{"compound": "rhombohedral NbLi3S3Se", "space_group": "R3m, #160", "method": "mTASK", "calculated band gap [eV]": 3.59}
{"compound": "orthorhombic In2B4N3As3", "space_group": "Amm2, #38", "method": "DFT-r2SCAN", "remark": "doubtful: the gap is so narrow that the bands may be crossed or inverted", "calculated band gap [eV]": 0.08}